## In4AsP3 (P-43m)
r2SCAN+rVV10 results
highest mode slope: 6.4 cm-1/GPa
highest mode Gruneisen parameter: 1.36
least Gruneisen parameter of modes from 50 cm-1: -1.8
bulk modulus: 68 GPa

## Heusler ScPt₂In
r2SCAN results
highest mode slope: 3.0 cm-1/GPa
highest mode Gruneisen parameter: 2.14
least Gruneisen parameter of modes from 50 cm-1: 2.14
bulk modulus: 157 GPa